Simulation summary

According to B2GP-PLYP-D3(BJ)//ωB97X-D3(BJ), the reaction GaCl(NH$_2$)(g) + e⁻ → Ga(NH$_2$)⁺(g) + Cl(g) + 2e⁻ (remark: not checked against measurements) has a thermodynamic threshold energy at 0 K of 10.94 eV.
At the r2SCAN+rVV10 level, the reaction NH2* → NH* + H* (decomposition of an adsorbed fragment; the group's H moves to a surface C atom that is two bonds from its site) at two neighbouring atoms of a step's edge (C-NH2 and bare C) on otherwise H-passivated 4H-SiC(0001) surface with bilayer-high steps (2.62 nm² surface cell) (remark: not checked against measurements; the reference surface relaxed to a lower form) shows a reaction energy ΔE of -0.36 eV.
According to PBE0-D3(BJ)/SMD//B3LYP-D4 with no outer waters, the aqueous conversion of [Al(HO2)3(H2O)3] (octahedral, singlet, ligand bound by 3 O, protonated at O ×3) to [Al(HO2)2(H2O2)(OH)(H2O)2] (octahedral, singlet, ligand bound by 2 O and 1 OH, protonated at O ×3 and coordinated O) (balanced by liquid water; ligand, in any protonation state: peroxide) (remark: not checked against measurements) has a change in standard Gibbs free energy at 25 °C of -0.8 kJ/mol.
At the CCSD(T)//ωB97X-D3(BJ) level, gas-phase SnCl$_2$(AsH$_3$) fragmentation yielding SnCl$_2$ and AsH$_3$ (remark: not checked against measurements) shows a 0 K bond dissociation energy of 0.30 eV.
According to r2SCAN+rVV10, Ni adatom on a free-standing 1T-HfS$_2$ monolayer with a nearest-neighbour S divacancy across the layer, one vacancy in the top and one in the bottom face (remark: not checked against measurements) has an energy barrier for passing through the monolayer from the landing site of 1.51 eV.
At the PBEsol level, an ordered alloy with Y on 1 of 8 Al sites in AlN in P63mc (wurtzite structure, neutral Al7YN8 cell of symmetry P3m1, in shear on (10-10) along [-12-10], other stresses relaxed) shows a true stress in shear at 21% strain of 11.1 GPa, a true stress in shear at 24.5% strain of 11.5 GPa, a true stress in shear at 26.2% strain of 11.4 GPa and a true stress in shear at 28% strain of 10.8 GPa.
According to transition-state theory with Eckart tunneling on r2SCAN-D4//ωB97X-D3(BJ), gas-phase silyl group transfer between VOCl$_3$ and SiH$_4$ producing VO(SiH$_3$)Cl$_2$ and HCl (remark: not checked against measurements) has a log10 rate constant (cm3 molecule-1 s-1, 100 °C, high-P limit) of -34.6, a log10 rate constant (cm3 molecule-1 s-1, 200 °C, high-P limit) of -30.0, a log10 rate constant (cm3 molecule-1 s-1, 300 °C, high-P limit) of -26.9 and a log10 rate constant (cm3 molecule-1 s-1, 400 °C, high-P limit) of -24.6.
According to rev-vdW-DF2 with HSE06 band edges, an interstitial Mg atom in 2H-WS$_2$ in P6$_3$/mmc (Δμ$_i$ = 0 for all elements, relative to the elemental phases) (remark: a lower state may be missing; not checked against measurements) has an energy of defect formation with the Fermi level at the gap centre of 0.59 eV and a thermodynamically stable charge state at E$_F$ = E$_{VBM}$ + E$_g$/2 of 2 e.
According to r2SCAN, polar o-Hf$_{0.5}$Zr$_{0.5}$O$_2$ with 6.25% of the cations replaced by Ga and 1.56% of the O sites left vacant as compensation ((001) epitaxial film, biaxial strain of -2%, alloy modelled by one Hf$_{15}$Zr$_{15}$Ga$_2$O$_{63}$ SQS, spatially uniform switching via a tetragonal structure) (remark: the same calculation in r2SCAN+rVV10 missed its lab check; real films switch at far lower fields) has an intrinsic switching field from the maximum slope of the energy path, forward of 8.1 MV/cm and an E$_c$,int from the path's maximum slope, backward direction of 5.4 MV/cm.
At the HSE06 on r2SCAN geometries level, an In atom (bonded to 5 O; 3.95 Å from the defect) at interstitial H (charge +1; as a hydroxyl; nearest metals Ga at 2.4 Å, In at 2.6 Å, In at 2.9 Å, Zn at 3.0 Å and Ga at 3.1 Å) in amorphous InGaZnO_x (In/Ga/Zn molar ratio 2/3/1) (remark: such values missed their lab check, which had only other elements; a learned potential made the glass; includes a lasting rearrangement of the glass; the sign means little, as η is near 1) shows a C_Q (e²qQ/h) of ¹¹⁵In of -222 MHz.
At the ωB97M-V//PBE0-D3(BJ) level, the gas-phase reaction SiMe3Cl + NH3 → SiMe2Cl(NH2) + CH4 shows an enthalpy of reaction at 298 K of -62.7 kJ/mol, a Gibbs free energy change of the reaction at 298 K and 1 bar of -62 kJ/mol, a Gibbs free energy change of the reaction at 500 K and 1 bar of -62 kJ/mol and a Gibbs free energy change of the reaction at 700 K and 1 bar of -62 kJ/mol.
According to PBEsol on HSE06 geometries, C incorporated on the N sublattice adjacent to P incorporated on the Si sublattice in β-Si$_3$N$_4$ (charge -1, spin 1/2, on the N site with 3 Si at a mean 1.74 Å, about Cs symmetry, nucleus: Si with 4 N at 1.71 to 1.75 Å, 2.91 Å from the atom with the most spin, mean of 2 alike) (remark: this charge is never the stable one) has a site spin magnetisation (Voronoi-cell integration) of 0.012 electrons.